compound	symmetry	case	theory	remark	result	expt.
Al₂NP	Pmc2₁	-	DFT (r2SCAN)	-	volume 15 Å³ per atom	-
Mg₂CuInS₄	I-42m	-	DFT (LDA)	doubtful	hole mass (harmonic mean over directions) 0.581 m_e	-
AuInAg₂	P4/mmm	on the lattice of AuInSn2	N12	doubtful	mean Fermi velocity 8.621 10⁵ m/s	-
HfNbV₄	F-43m	-	DFT (r2SCAN)	-	lattice constant a 7.201 Å; density 8.452 g/cm³; mean distance to the nearest neighbour 2.688 Å	-
tetragonal strontium molybdate(VI)	-	+4.5% biaxial strain in the (100) plane	DFT (r2SCAN)	-	lowest optical phonon at the zone centre (negative if imaginary) 89.80 cm⁻¹; mean electronic relative permittivity 3.345; long-wavelength refractive index (mean over directions) 1.829	unstrained SrMoO4 (I41/a): refractive index 1.91 (at 589 nm)
TaNb₃Se₂	P4mm	-	rVV10	-	density of states within about 0.2 eV of the Fermi level 0.683 states/eV per atom; shear modulus (Hill average) 42.98 GPa; Young's modulus (Hill average) 108.9 GPa; elastic constant C11 224.3 GPa; elastic constant C12 98.71 GPa; elastic constant C13 30.29 GPa	-
GaAlSb₂	P3m1	-1% uniaxial strain along [0001]	hybrid DFT (HSE06)	-	lattice constant a 4.348 Å; lattice constant c 7.075 Å; density 4.877 g/cm³; mean distance to the nearest neighbour 2.656 Å; shortest distance from Al to its first shell of neighbours 2.659 Å; longest distance from Al to its first shell of neighbours 2.667 Å	-
Eu₂FeH₆	Fm-3m	+1% biaxial strain in the (001) plane, other dimensions held	MACE-MPA-0 (machine-learned potential)	without LO-TO splitting	top optical phonon 1601 cm⁻¹	-
Sr₃Sc₂O₇	I4/mmm	on the lattice of Ba3Sc2O7	DFT-PBEsol	-	lowest optical phonon at the zone centre (negative if imaginary) -32.53 cm⁻¹	-
Ca2RuIrGaSi	Pmm2	+6.75% shear strain between [010] and [100]	DFT-PBEsol	-	lowest optical phonon at the zone centre (negative if imaginary) 117.7 cm⁻¹	-
LiCuHfBr₆	R3	+1.5% shear strain between [1-100] and [0001]	r2SCAN+D3(BJ)	without LO-TO splitting	top optical phonon 253 cm⁻¹	-
BClBrI	P2₁/m	at 2 GPa	DFT (LDA)	-	lowest optical phonon at the zone centre (negative if imaginary) 38.05 cm⁻¹	-
Sn₄GeSe₆	C2/m	-	GAM	-	energy of formation -0.2 eV per atom	-
γ-trigermanium tetranitride	-	-1% uniaxial strain along [001]	DFT-PBEsol	-	energy relative to the unstrained cell 0.883 meV/atom; uniaxial stress, positive in tension -2.834 GPa	-
Sc₆CoPtCu₄	C2/m	-	DFT (r2SCAN)	-	density of states within about 0.4 eV of the Fermi level 0.645 states/eV per atom; highest zone-centre vibration of the computed cell 268.8 cm⁻¹; energy of mixing from Sc3CoCu2 and Sc3PtCu2 in the Cmmm structure 15.33 meV/atom	-
sodium metaborate	I-42d	-	DFT-PBEsol	-	lowest optical phonon at the zone centre (negative if imaginary) 157.6 cm⁻¹; mean lattice thermal conductivity at 300 K 10.08 W/(m K); lattice thermal conductivity across the c axis at 300 K 10.47 W/(m K); lattice thermal conductivity along the c axis at 300 K 9.305 W/(m K); mean lattice thermal conductivity at 300 K with a single isotope of each element 10.13 W/(m K); mean electronic relative permittivity 2.808	-
Ag₂VPO₆	C2/m	-	DD-r2SCANH	-	calculated smallest direct gap 3.947 eV	-
In₄AuSb₅	Imm2	-	DFT-PBEsol	-	volume 33 Å³ per atom	-
RbSc2Cl7	Cmmm	+3% biaxial strain in the (001) plane	DFT-PBEsol	-	calculated band gap 2.5 eV	-
TiGeO4	P21212	on the lattice of SnGeO4	DFT (r2SCAN)	-	calculated smallest direct gap 2.431 eV	-
In₃Al₂N₅	I-4m2	-	DD-r2SCANH	-	calculated smallest direct gap 1.830 eV	Al0.40In0.60N (alloy, P63mc): optical gap 2.3 eV (film, 298 K, apparent gap, high residual carrier concentration, optical transmittance)
BaCaZn2Sn2	P-3m1	-	DFT (r2SCAN)	-	volume 28 Å³ per atom	-
ScAlN₂	R-3m	-	PBE0	-	calculated band gap 2.2 eV	-
K₃NaTe₂	P-4m2	-	DFT-PBEsol	-	lowest optical phonon at the zone centre (negative if imaginary) 49.93 cm⁻¹; mean electronic relative permittivity 3.750; long-wavelength refractive index (mean over directions) 1.937; birefringence (extraordinary less ordinary index) -0.003	-
TiPt₂S₂Se₄	P3m1	-	MVS	-	calculated smallest direct gap 0.214 eV	-
MgCdPb4S2Se4	Cm	-	DFT (r2SCAN)	-	mean distance from Mg to its 4 nearest neighbours 2.560 Å; mean distance from Cd to its 4 nearest neighbours 2.651 Å	-
B7N4P3	I-4m2	-	GFN1-xTB (tight binding)	doubtful	hole mass (harmonic mean over directions) 0.519 m_e	-
Ag₂Sc₂S₃Se	C2	-	GW (G0W0@HSE06)	-	calculated band gap 3.3 eV	-
WCr₂	Fd-3m	-	hybrid DFT (HSE06)	-	lowest optical phonon at the zone centre (negative if imaginary) 101.9 cm⁻¹	-
Y₆In₂GaP₃	C2/m	+1% biaxial strain in the (010) plane, other dimensions held	DFT (r2SCAN)	-	density of states within about 0.4 eV of the Fermi level 0.443 states/eV per atom; energy relative to the unstrained cell 2.408 meV/atom; mean in-plane stress, positive in tension 1.479 GPa	-
Cs₂PdF₃Cl	Amm2	-	HISS	-	calculated band gap 5.0 eV	-
LaAuMn₂	R3m	-	DFT (r2SCAN)	not the ground state	energy of formation -0.2 eV per atom	-